With PBEsol, we obtain for the Al_Si defect in nickel monosilicide [Pmmn, orthorhombic] (1/16 substitution) a substitution energy of -0.16 eV.

With PBE, we obtain for a (010)-oriented surface of ordered W0.5Mo0.5 [Cmmm, orthorhombic] (film thickness 13.5 Å) a mean distance to the nearest neighbour of 2.693 Å, a distance between the film's outermost nuclei of 11.05 Å and a shortest distance between two atoms of 2.661 Å.

With PBEsol, we obtain for ordered InP0.5Sb0.5 [Cm, monoclinic] a lattice constant a of 7.585 Å, a lattice constant b of 4.382 Å, a lattice constant c of 14.59 Å, a density of 5.319 g/cm³, a mean distance to the nearest neighbour of 2.637 Å and a mean distance from In to its 4 nearest neighbours of 2.691 Å.

Calculations on the (10-10) surface of Mg4PBr5 [P-62m] (13.6 Å film) with r2SCAN yield an ionization potential of 5.78 eV.

With PBEsol, we obtain for a (001)-oriented surface of ordered Hf0.5Zr0.5Si [P21/c, monoclinic] (film thickness 12.2 Å) a density of states within about 0.2 eV of the Fermi level of 0.594 states/eV per atom.

Calculations on the (110) surface of half-Heusler TiNiSn [F-43m] (10.4 Å film) with LDA yield a work function of 4.56 eV.

With PBEsol, we obtain for the neutral V_Hf defect in ordered Hf0.5Zr0.5O2 [P-4m2, tetragonal] (24-site supercell) a calculated widest gap near the Fermi level of 2.935 eV and a calculated gap between filled and empty levels of 0.158 eV.

With CHGNet 0.3.0 (machine-learned potential), we obtain for a (010)-oriented surface of Ga4AlPAs4 [Cm, monoclinic] (film thickness 7.9 Å) a surface energy of 0.30 J/m².

Calculations on iridium(III) selenide [Pbcn, orthorhombic] with MACE-MPA-0 (machine-learned potential) yield a formation energy of -0.17 eV per atom.

Calculations on AgAl [R-3m, rhombohedral] with PW91 yield a density of states within about 0.2 eV of the Fermi level of 0.338 states/eV per atom and a mean Fermi velocity of 10.25 10⁵ m/s.

Calculations on the (001) surface of K3Cl2Br [Immm] (6.9 Å film) with PBE+D3(BJ) yield an ionization potential of 4.99 eV.

Calculations on the neutral V_Si defect in ordered Ge0.5Si0.5O2 [P21, monoclinic] (24-site supercell) with PBEsol+D3(BJ) yield a net spin moment of the cell of 4 μB and a largest spin moment on one atom of 0.966 μB.

Calculations on a (001)-oriented surface of Hf2TiN3 [Immm, orthorhombic] (film thickness 4.7 Å) with PBEsol yield a work function of 3.65 eV.

With PBEsol, we obtain for In5GaP3Sb3 [Pm, monoclinic] a volume of 28.8 Å³ per atom.

Calculations on the (110) surface of thortveitite-type In2Ge2O7 [C2/m] (10.5 Å film) with vdW-DF2 yield a calculated band gap of 1.44 eV. As measured, bulk In2Ge2O7 (C2/m) has a band gap of 4.43 eV.

Calculations on a (110)-oriented surface of silica [I-4, tetragonal] (film thickness 18.8 Å) with r2SCAN (remark: doubtful: it includes the strain energy of another functional's geometry) yield a surface energy of 1.79 J/m². Measurements on SiO2 (phase not stated) find a mean surface energy of 0.3 J/m².